DFT results

Calculations on a Ge substitutional on Zr paired with a Mg substitutional on Zr in monoclinic ZrO2 (P21/c) (charge -1, spin 1/2, about C1 symmetry, nucleus: Zr with 7 O at 2.09 to 2.21 Å, 3.12 Å from the atom with the most spin) with DD-PBE0 on HSE06 geometries (remark: this charge is never the stable one; the isotropic part is numerically unsure by about 3 MHz; the isotropic part lacks core polarization) yield an a_iso(⁹¹Zr) of 5.46 MHz.